First-principles data

[r2SCAN] B11 TiAg, In_Ti center, 1 in 16: substitutional energy = 0.17 eV
[HSE06] MgZnGa4O8 (C2/m), Si substituting for Ga (4-fold site), 1 in 8: computed largest energy gap near the Fermi level = 3.154 eV, computed occupied-unoccupied gap = 0.000 eV [experiment: undoped Zn0.5Mg0.5Ga2O4 (alloy, spinel, Fd-3m): optical gap 4.75 eV (single crystal, 298 K, direct, from α² extrapolation, optical absorption)]
[rVV10] MgZrPd2 (Fm-3m) (remark: doubtful: it includes the strain energy of another functional's geometry): ΔE_f = -0.68 eV/atom
[PBEsol+U] high-pressure uranic oxide, (100) facet, 13.0 Å film: CBM depth below vacuum = 4.38 eV
[PBEsol] Ag4CuIn (P4/mmm), (110) surface, 8.4 Å film: E_vac − E_F = 4.42 eV
[Stillinger-Weber (force field)] Hg6SeSTe4 (Cm): bulk modulus = 47 GPa
[AM05] TiCr2 (Fd-3m), Li_Ti center, 1 in 8 (remark: doubtful: it includes the strain energy of another functional's geometry): substitutional energy = 3.07 eV
[PBEsol] calcium metagermanate perovskite (Pnma), substitutional vanadium impurity at the germanium site, 1 in 8: substitutional energy = -2.10 eV
[rVV10] KSnFI2 (P21/m), sheet, 2 layers: CBM depth below vacuum = 3.13 eV
[WC] KTlSe2 (I4/mcm), (101) facet, 13.2 Å film (remark: doubtful: it includes the strain energy of another functional's geometry): γ_surf = 0.35 J/m2
[HSE12] ScInS3, neutral S vacancy (next to 1 In and 2 Sc) in a sheet, 20-atom cell (remark: doubtful): CBM depth below vacuum = 4.00 eV
[SOGGA] AuBi2Te (R-3m), (11-20) facet, 6.3 Å film: N(E) within ~0.2 eV of E_F = 0.494 states/eV per atom
[MS0] Sc2CdSe4 (I41/amd), Ti substituting for Sc, 1 in 8: maximum atom-resolved spin moment = 0.847 μ_B
[r2SCAN] Ti4InC2P (P-6m2): N(E) within ~0.2 eV of E_F = 0.476 states/eV per atom
[LDA] hexagonal Sb2Te (P-3m1): N(E) within ~0.4 eV of E_F = 0.189 states/eV per atom
[HSE06] Ca2PtO4 (Pbam), F_O center (next to 2 Pt), 1 in 16: unit-cell parameter a = 5.761 Å, lattice parameter b = 9.517 Å, unit-cell parameter c = 3.244 Å, relative change in volume per atom = 1.671 %
[PBEsol] Ba2NiGe (R3m): N(E) within ~0.2 eV of E_F = 0.812 states/eV per atom, Fermi velocity averaged over the Fermi surface = 2.707 10⁵ m/s, G_VRH = 5.55 GPa, VRH-averaged elastic modulus E = 14.93 GPa, elastic stiffness coefficient c11 = 42.37 GPa, elastic stiffness coefficient c12 = 20.03 GPa
[PBEsol] TaIrAl (P-62m): computed band gap E_g = 0.00 eV
[HSE06] barium metatantalate (C2/m), (110) facet, 14.3 Å film: IP = 7.60 eV
[r2SCAN] SrCu3O4 (Pm-3n), Ga_Cu center, 1 in 12: substitutional energy = -1.71 eV
[HSE06+D3] AgInP2Se6 (P-31c), sheet, 1 layer: computed band gap E_g = 1.94 eV
[SG4] fluorite-type platinum dialuminide (Fm-3m), Mo_Pt center, 1 in 16: N(E) within ~0.4 eV of E_F = 0.401 states/eV per atom
[r2SCAN] Ga6PAs5 (C2), (100) facet, 6.0 Å film: computed band gap E_g = 0.58 eV
[HSE06] Zr3Ni4As2Sb2 (I-42m): computed band gap E_g = 0.75 eV